compound, space group, system, method, result
In3AlAs4, Cm, -, GGA-PBEsol, mean separation ⟨d⟩ between arsenic and its 4 closest neighbors 2.592 Å
ordered In0.5Al0.5Sb0.5As0.5, "Pm, #6", 1 + 1 superlattice, GGA-PBE, mean separation ⟨d⟩ between arsenic and its 4 closest neighbors 2.623 Å; mean separation ⟨d⟩ between antimony and its 4 closest neighbors 2.750 Å
BaNi2AsP, "Cmme, #67", 2 + 2 superlattice, GGA-PBE, mean separation ⟨d⟩ between arsenic and its 4 closest neighbors 2.377 Å
ordered In0.25Ga0.5Al0.25As0.5P0.5, "Pm, #6", 2 + 2 superlattice, GGA-PBEsol, mean separation ⟨d⟩ between arsenic and its 4 closest neighbors 2.479 Å; mean separation ⟨d⟩ between phosphorus and its 4 closest neighbors 2.430 Å
WMoP2As2, Cm, -, r2SCAN meta-GGA, mean separation ⟨d⟩ between arsenic and its 4 closest neighbors 2.519 Å
Ga2SbAs, Pmm2, 3 + 3 superlattice, GGA-PBE, mean separation ⟨d⟩ between arsenic and its 4 closest neighbors 2.534 Å
InBAl2Sb2AsP, "Pmm2, #25", 1 + 1 superlattice, GGA-PBEsol, mean separation ⟨d⟩ between arsenic and its 4 closest neighbors 2.402 Å
ZnGeAsP, "I2_12_12_1, #24", 1 + 1 superlattice, GGA-PBEsol, mean separation ⟨d⟩ between arsenic and its 4 closest neighbors 2.426 Å
InGa2AlAs4, Pm, -, GGA-PBEsol, mean separation ⟨d⟩ between arsenic and its 4 closest neighbors 2.502 Å